Calculated properties

r2SCAN meta-GGA gives a (001) slab of SrTiPt2Al intermetallic (space group No. 119) (Pt-terminated, with TiAl beneath) a work function of 4.37 eV.
r2SCAN meta-GGA predicts that a (001) slab of LaFe2Si2 (lanthanum iron silicide) (space group No. 139) (La-terminated, with Si beneath) has a work function of 2.21 eV.
r2SCAN meta-GGA gives a (100) slab of ScMg5In2 intermetallic (space group No. 38) (ScMg2In-terminated, with Mg3In beneath) a work function of 3.73 eV.
r2SCAN meta-GGA gives a (001) slab of U3Si (uranium silicide) (space group No. 140) (terminated by 2 U, with USi beneath) a work function of 3.45 eV.